Computed values

Calculations on one impact of a neutral 56 eV Ar atom on (0001)-oriented graphite (incident along the normal, aimed at a point 0.1 Å from the highest C atom, on a line that passes 0.10 Å from C at the top and 1.36 Å from C at the top, slab at 0 K, depths below the host's highest atom, negative above it) with r²SCAN molecular dynamics (remark: the total energy wasn't well conserved; one trajectory, not a mean) yield a kinetic energy of the projectile (at 31.7 fs) of 2.33 eV, a kinetic energy of the projectile (at 70 fs) of 0.58 eV, a kinetic energy of the projectile (at 90.1 fs) of 4.08 eV, a kinetic energy of the projectile (at 104.1 fs) of 5.40 eV, a kinetic energy of the projectile (at 117.2 fs) of 5.66 eV and a kinetic energy of the projectile (at 130.4 fs) of 5.66 eV. Calculations on aluminum at the coincidence-lattice interface of iridium (111) with the tantalum-terminated (0001) face of WC-type TaN (on the highest-compression Ir site, 1 solute per 1.02 nm², 16:13 surface-cell ratio, 13.9° in-plane rotation, TaN under 2.7% and 2.7% strain) with r2SCAN meta-GGA (remark: not checked against measurements; an idealized interface, with no sites tried inside the TaN) yield a segregation energy from a substitutional site in bulk Ir (negative if bound) of 0.05 eV.